Calculated properties

Formula, Space group, System, Method, Remark, Substitution energy [eV]
Ag3Sn, I4/mmm, "Zn substituting for Ag (site 1 of 2), 1 in 24", DFT-HSE06, -, 0.22
Ir2 La5 Sn1, Fmmm, "Al_Sn, site fraction 1/4", DFT-HSE06, -, 1.44
Sn2Si2Ge3, Cm, "In substituting for Sn (site 2 of 4), 1 in 12", DFT (LDA), doubtful: it includes the strain energy of another functional's geometry, 0.25
Ti3Cu2Al, P4/mmm, "Pt substituting for Cu, 1 in 8", DFT-PBEsol, -, -1.70
Ge1 La2 Ni2 Si1, P4mm, "As_Si, site fraction 1/4", rev-vdW-DF2, doubtful: it includes the strain energy of another functional's geometry, -0.66
Ta3B2, P4/mbm, "Cl substituting for B, 1 in 12", vdW-DF3-opt1, doubtful: it includes the strain energy of another functional's geometry, 3.51
B1 Mn2, I4/mcm, "S_B, site fraction 1/8", DFT-r2SCAN, -, 1.95
IrSn, P-3m1, "Mo substituting for Sn, 1 in 18", r2SCAN+rVV10, -, 1.40
rhombohedral perovskite LaCuO3, -, "Y_La, site fraction 1/8", DFT-PBEsol, -, 0.35
In1 Pd1, P6/mmm, "Tl_In (site 2 of 2), site fraction 1/18", DFT-PBEsol, -, 0.63
cubic antiperovskite Ba3SnO, -, "N_O, site fraction 1/8", r2SCAN+rVV10, doubtful, 4.10
L12 TaCo3, Pm-3m, "Ga substituting for Co, 1 in 24", PET-OMat-S (machine-learned potential), -, -0.06
Pb1 Se2, I4/mcm, "Zr_Pb, site fraction 1/8", DFT-r2SCAN, doubtful, -1.33
V2Mo2Al3, R-3m, "W substituting for Mo, 1 in 8", optB88-vdW, doubtful: it includes the strain energy of another functional's geometry, 0.32
Ge2 Mg1 Pd1 Sr1, I-4m2, "In_Pd, site fraction 1/5", WC, doubtful: it includes the strain energy of another functional's geometry, 0.65
Ga1 Mn2 Zn1, P4/mmm, "Al_Ga, site fraction 1/8", BEEF-vdW, doubtful: it includes the strain energy of another functional's geometry, -0.17